formula	case	functional	remark	¹¹⁵In quadrupole coupling C_Q (eQV_zz/h) [MHz]	ηQ
amorphous In-Ga mixed oxide with a molar In-to-Ga ratio of 1:1	In atom (bonded to 6 O at 2.09 to 2.24 Å), defect-free, quenched sample 5	r2SCAN	such values missed their lab check, which had only other elements; a learned potential made the glass	-165	0.29